DFT results

When a C_{i}⁰ center in Ga5AlSn in P4/mmm (28 atoms per supercell) is calculated with LDA, the density of states within about 0.4 eV of the Fermi level is 0.428 states/eV per atom.